## TiLiF₅ (No. 15), v_Li, in the growth that favours it most
r2SCAN with HSE06 band edges results
remark: further charges may be stable
defect formation energy at the valence band maximum (q = +1): 0.67 eV
defect formation energy at the valence band maximum (q = 0): 2.24 eV
defect formation energy at the valence band maximum (q = -1): 3.67 eV